Calculated properties

compound; symmetry; system; functional; remark; result
RbPbIO6; #182; -; HSE06; -; calculated energy gap 3.16 eV
bismuth metasilicate; #36; -; Boltzmann equation in r2SCAN; -; "relative coherence contribution to the lattice thermal conductivity at room temperature (BTE, r2SCAN) 22.60 %; κL anisotropy (max/min) at room temperature from the r²SCAN phonon BTE 3.00; smallest principal value of the lattice thermal conductivity tensor at room temperature calculated with the r²SCAN functional 1.07 W/(m·K); mean fractional phonon linewidth at room temperature from r²SCAN Boltzmann transport calculations 4.15 %; κl,avg (300 K, phonon BTE, r2SCAN) 2.01 W/(m·K)"
HfTa3C4; #166; -; r2SCAN; -; compression modulus 316 GPa
magnesium nitride; #206; temperature: 300, grain: 50; Boltzmann equation in PET-MAD, on a structure that the potential relaxed and DFT didn't; -; "off-diagonal share of the lattice thermal conductivity at room temperature in an MLIP-based BTE calculation 8.02 %; proportion of heat-carrying phonon scattering due to 4-phonon interactions at room temperature (Peierls-Boltzmann equation, machine-learning force field) 1.8 %; κ-weighted median phonon MFP (MLIP, BTE, 300 K) 68.6 nm; MLIP lattice thermal conductivity in the a direction at room temperature from the phonon BTE 14.23 W/(m·K); lattice thermal conductivity κb at room temperature from BTE calculations with an ML potential 14.23 W/(m·K); phonon thermal conductivity along the c axis at room temperature from the BTE with an ML potential 14.23 W/(m·K)"
MgNiGe2O6; #15; -; r2SCAN; the magnetic order is undecided; magnetization M 0.20 μB/atom
Co2Ge3O8; #31; -; r2SCAN, with HSE06's ε∞; -; frequency of the highest optical mode at the Γ point (LO–TO splitting included) 751 cm-1
CaCu2O4; #88; -; strained cells' levels (r2SCAN, without spin-orbit coupling); -; conduction-band deformation potential 1.4 eV
Ca2Pd4In3; Cmce; -; r2SCAN; -; cell volume per atom 20.7 Å^3/atom
(023) NaTa3N5 surface; #63; -; r2SCAN; -; vacuum work function 3.39 eV
Nb2SbS10; #18; -; r2SCAN+D4; -; "ρ 2.88 g/cm^3; E_hull (compound itself excluded from the hull) 80 meV per atom"
Mn3Fe13; #38; -; r2SCAN; -; compression modulus 133 GPa
barium indium niobate; #225; -; r2SCAN; -; maximum directional lattice thermal conductivity at room temperature from the Boltzmann transport equation with r2SCAN 5.65 W/(m·K)